First-principles data

TM run on Rb3LaCl6 [C2/m], (010) surface, 12.0 Å film (remark: doubtful: it includes the strain energy of another functional's geometry) finished: surface energy σ = 0.16 J/m²
DFT-HSE06 run on TiAg2Cu3Al4 [Cm], (010) surface, 6.2 Å film (remark: doubtful: it includes the strain energy of another functional's geometry) finished: surface energy σ = 1.08 J/m²